Within HSE06 on r2SCAN geometries, a Ga atom (bonded to 4 O; 3.89 Å from the defect) at an O vacancy (charge 0; the missing O was bonded to 1 In and 2 Zn; nearest metals Zn at 1.6 Å, Zn at 1.6 Å, In at 2.1 Å, Zn at 2.8 Å and In at 3.0 Å) in amorphous InGaZnO_x (In/Ga/Zn molar ratio 1/1/2) (remark: such values missed their lab check; a learned potential made the glass) is found to have a ⁷¹Ga quadrupolar coupling constant C_Q of -8.2 MHz.
A Ga atom (bonded to 4 O; 2.92 Å from the defect) at interstitial H (charge -1; as H on metal; nearest metals Zn at 1.6 Å, Zn at 1.7 Å, Zn at 2.3 Å, Zn at 2.5 Å and Ga at 2.9 Å) in a-Ga-Zn-O (cation ratio Ga:Zn = 1:2) was studied in LAK on r2SCAN geometries (remark: such values missed their lab check; a learned potential made the glass; usually not the lowest form at this charge), where its ⁷¹Ga quadrupolar coupling constant C_Q equals 15.5 MHz.
A Ga atom (bonded to 4 O; to 5 O without the defect; 2.59 Å from the defect) at an O vacancy (charge +2; the missing O was bonded to 1 In and 2 Ga; nearest metals Ga at 2.6 Å, In at 2.7 Å, In at 2.9 Å, Ga at 2.9 Å and Ga at 3.5 Å) in a-In-Ga-O (cation ratio In:Ga = 2:1) was studied in DFT-r2SCAN (remark: such values missed their lab check; a learned potential made the glass; includes a lasting rearrangement of the glass), where its ⁷¹Ga quadrupolar coupling constant C_Q equals 14.9 MHz and its EFG asymmetry parameter η equals 0.61.
Within LAK on r2SCAN geometries, a Ga atom (bonded to 4 O; 3.97 Å from the defect) at interstitial H (charge -1; as a hydroxyl; nearest metals Ga at 2.4 Å, In at 2.8 Å, In at 3.0 Å, In at 3.2 Å and Ga at 3.2 Å) in amorphous In-Ga-Zn oxide (In:Ga:Zn = 3:2:1) (remark: such values missed their lab check; a learned potential made the glass; it may ionize in a larger cell; metals trap two of the electrons, and in HSE06 such forms are almost never as stable as charge +1; includes a lasting rearrangement of the glass) is found to have a ⁷¹Ga quadrupolar coupling constant C_Q of 16.1 MHz.
Within HSE06 on r2SCAN geometries, a Ga atom (bonded to 5 O at 1.83 to 2.26 Å) in amorphous InGaZnO_x (In/Ga/Zn molar ratio 1/2/1) (melt-quench model no. 6, without defects) (remark: such values missed their lab check; a learned potential made the glass) is found to have a ⁷¹Ga quadrupolar coupling constant C_Q of -18.5 MHz.
A Ga atom (bonded to 5 O; 3.59 Å from the defect) at an O vacancy holding one H (charge -1; as H on metal; the missing O was bonded to 1 In, 1 Ga and 1 Zn; nearest metals Ga at 1.7 Å, Zn at 1.7 Å, In at 2.4 Å, Ga at 2.6 Å and In at 2.9 Å) in glassy InGaZnO4 was studied in HSE06 on r2SCAN geometries (remark: such values missed their lab check; a learned potential made the glass; it may ionize in a larger cell; metals trap two of the electrons, and in HSE06 such forms are almost never as stable as charge +1; the sign means little, as η is near 1), where its ⁷¹Ga quadrupolar coupling constant C_Q equals -11.4 MHz.
Within LAK on r2SCAN geometries, a Ga atom (bonded to 4 O; 3.71 Å from the defect) at an O vacancy holding one H (charge +1; as H on metal; the missing O was bonded to 2 Ga and 1 Zn; nearest metals Ga at 1.8 Å, Zn at 2.1 Å, Ga at 2.7 Å, Ga at 3.6 Å and Ga at 3.6 Å) in a-Ga-Zn-O (cation ratio Ga:Zn = 2:1) (remark: such values missed their lab check; a learned potential made the glass) is found to have a ⁷¹Ga quadrupolar coupling constant C_Q of -15.3 MHz.
Within DFT-r2SCAN, a Ga atom (bonded to 5 O; 3.20 Å from the defect) at interstitial H (charge -1; as a hydroxyl; nearest metals Ga at 2.4 Å, Zn at 2.6 Å, In at 2.8 Å, Ga at 3.0 Å and Ga at 3.1 Å) in amorphous In-Ga-Zn oxide (In:Ga:Zn = 2:3:1) (remark: such values missed their lab check; a learned potential made the glass; metals trap two of the electrons, and in HSE06 such forms are almost never as stable as charge +1; includes a lasting rearrangement of the glass) is found to have a ⁷¹Ga quadrupolar coupling constant C_Q of 18.3 MHz and an EFG asymmetry parameter η of 0.76.
A Ga atom (bonded to 5 O at 1.84 to 2.09 Å) in amorphous Ga-Zn oxide (Ga:Zn = 5:1) (defect-free, quenched sample 8) was studied in HSE06 on r2SCAN geometries (remark: such values missed their lab check; a learned potential made the glass), where its ⁷¹Ga quadrupolar coupling constant C_Q equals -15.7 MHz.
Within HSE06 on r2SCAN geometries, a Ga atom (neighbours O at 1.82, 1.83 and 1.86 Å; H at 1.60 Å; nearest metal Ga at 3.13 Å; 1.6 Å from the defect) at an O vacancy with one H 2.1 Å away (charge -1; as H on metal; the missing O was bonded to 3 Ga; the metals nearest to the vacant site are Ga at 1.7 Å, In at 1.7 Å, Ga at 2.7 Å, Ga at 3.3 Å and Ga at 3.4 Å) in a-In-Ga-O (cation ratio In:Ga = 1:1) (remark: such values missed their lab check; a learned potential made the glass; metals trap two of the electrons, and in HSE06 such forms are almost never as stable as charge +1; includes a lasting rearrangement of the glass) is found to have a ⁷¹Ga quadrupolar coupling constant C_Q of -11.7 MHz and an EFG asymmetry parameter η of 0.60.
Within HSE06 on r2SCAN geometries, a Ga atom (bonded to 4 O; 3.63 Å from the defect) at an O vacancy holding one H (charge +1; as H on metal; the missing O was bonded to 1 In and 2 Ga; nearest metals Ga at 1.9 Å, In at 2.3 Å, Ga at 2.5 Å, Ga at 2.8 Å and Ga at 3.5 Å) in a-In-Ga-O (cation ratio In:Ga = 1:2) (remark: such values missed their lab check; a learned potential made the glass) is found to have a ⁷¹Ga quadrupolar coupling constant C_Q of -17.6 MHz.
A Ga atom (bonded to 4 O; 3.53 Å from the defect) at interstitial H (charge +1; as a hydroxyl; nearest metals Ga at 2.3 Å, Ga at 2.5 Å, Ga at 2.6 Å, Ga at 2.7 Å and Ga at 2.9 Å) in a-In-Ga-O (cation ratio In:Ga = 1:5) was studied in LAK on r2SCAN geometries (remark: such values missed their lab check; a learned potential made the glass; the sign means little, as η is near 1), where its ⁷¹Ga quadrupolar coupling constant C_Q equals 12.0 MHz.
A Ga atom (neighbours O at 1.80, 1.82, 1.85 and 1.98 Å; nearest metal Ga at 2.72 Å; 2.71 Å from the defect) at an O vacancy (charge +2; the missing O was bonded to 2 Ga and 1 Zn; nearest metals Ga at 2.7 Å, Ga at 3.2 Å, Ga at 3.3 Å, Zn at 3.4 Å and Ga at 3.5 Å) in amorphous Ga-Zn oxide (Ga:Zn = 1:1) was studied in LAK on r2SCAN geometries (remark: such values missed their lab check; a learned potential made the glass; includes a lasting rearrangement of the glass), where its ⁷¹Ga quadrupolar coupling constant C_Q equals 31.1 MHz and its EFG asymmetry parameter η equals 0.62.
Within HSE06 on r2SCAN geometries, a Ga atom (bonded to 6 O at 1.89 to 2.24 Å) in amorphous InGaZnO_x (In/Ga/Zn molar ratio 1/4/1) (melt-quench model no. 8, without defects) (remark: such values missed their lab check; a learned potential made the glass) is found to have a ⁷¹Ga quadrupolar coupling constant C_Q of -20.3 MHz.
A Ga atom (bonded to 4 O; 3.62 Å from the defect) at an O vacancy holding one H (charge +1; as H on metal; the missing O was bonded to 3 Ga; nearest metals Ga at 1.9 Å, Ga at 2.0 Å, Ga at 2.4 Å, Ga at 2.8 Å and Ga at 3.6 Å) in amorphous Ga2O3 was studied in HSE06 on r2SCAN geometries (remark: such values missed their lab check; a learned potential made the glass), where its ⁷¹Ga quadrupolar coupling constant C_Q equals 32.2 MHz.
Within DFT-r2SCAN, a Ga atom (bonded to 4 O; 3.37 Å from the defect) at an O vacancy (charge +2; the missing O was bonded to 1 In, 1 Ga and 2 Zn; nearest metals Zn at 2.1 Å, Zn at 2.3 Å, Ga at 2.3 Å, In at 2.6 Å and Ga at 2.9 Å) in amorphous InGaZnO_x (In/Ga/Zn molar ratio 1/1/4) (remark: such values missed their lab check; a learned potential made the glass) is found to have a ⁷¹Ga quadrupolar coupling constant C_Q of 14.0 MHz and an EFG asymmetry parameter η of 0.86.